First-principles data

| crystal | symmetry | system | method | work function φ [eV] | measured |
|---|---|---|---|---|---|
| PdBiSb | P-1 | (110) surface, 9.4 Å film | AM05 | 3.79 | - |
| vulcanite CuTe | Pmmn | isolated sheet, number of layers: 4 | r2SCAN+D3(BJ) | 4.66 | - |
| (100) γ-CuTi-type TiAg surface | - | film thickness 4.3 Å | GGA-PBEsol | 3.94 | - |
| (010) TaWMo surface | Fmm2 | film thickness 4.6 Å | GGA-PBE | 4.56 | - |
| MnP-type NiSi | Pnma | (001) surface, 13.8 Å film | GGA-PBE | 4.32 | NiSi (Pnma): work function 4.82 eV |
| HfTiS2Se2 | - | bismuth atom occupying a hafnium lattice site in a sheet, Bi doping level: 25% | GGA-PBE | 5.90 | - |
| LuGa3 | Pm-3m | (111) surface, 9.8 Å film | GGA-PBE | 4.06 | - |
| (110) rock salt TiN surface | - | film thickness 4.5 Å | GGA-PBEsol | 3.33 | TiN (Fm-3m): work function 4.7 eV |
| ReMoW2S8 | - | neutral tungsten-site vacancy in a sheet, 36-atom supercell | GGA-PBEsol | 5.28 | - |
| SiC | P63/mmc | (10-10) surface, 12.4 Å film | LDA | 6.08 | SiC (hexagonal, P63mc): work function 4.4 eV (300 K) |
| (100) NbAs surface | I41md | film thickness 8.6 Å | GGA-PBEsol | 4.67 | - |
| (100) RuPt surface | Pmn21 | film thickness 6.8 Å | r²SCAN | 4.91 | - |
| (11-20) TaNbC surface | P3m1 | film thickness 7.8 Å | GGA-PBEsol | 3.57 | - |
| TaMoS4 | C2/m | sheet, 1 layer | LDA | 6.07 | - |
| (10-10) L11 NiCu surface | - | film thickness 5.0 Å | AM05 | 4.60 | - |
| (11-20) γ-MoC surface | P-6m2 | film thickness 8.7 Å | r²SCAN | 4.26 | MoC (phase not stated): work function 3.8 eV |